Calculated properties

formula & system & functional & result \\
\hline
solid C14H42Si7 (SMILES C[Si](C)(C)[Si]1([Si](C)(C)C)[Si](C)(C)[Si](C)(C)[Si](C)(C)[Si]1(C)C) & molecular crystal, C2, Z = 2 (primitive cell) & rev-vdW-DF2 & mean Si-C bond length 1.897 Å; mean Si-Si bond length 2.364 Å; shortest intermolecular H-H contact 2.13 Å; shortest intermolecular C-H contact 2.88 Å; shortest intermolecular Si-H contact 3.51 Å \\
solid C5H10Si (SMILES C#C[Si](C)(C)C) & molecular crystal, P21, Z = 6 (primitive cell) & rev-vdW-DF2 & mean Si-C bond length 1.870 Å; shortest intermolecular C-H contact 2.67 Å; shortest intermolecular H-H contact 2.27 Å; shortest intermolecular C-C contact 3.60 Å \\